Computed values

Crystal, Symmetry, Theory, Elastic constant (C45) [GPa], Elastic constant (C46) [GPa], Elastic constant (C56) [GPa]
Mn3Cr2V(PO4)6, P1, r2SCAN+U, -3.3, 5.5, 4.5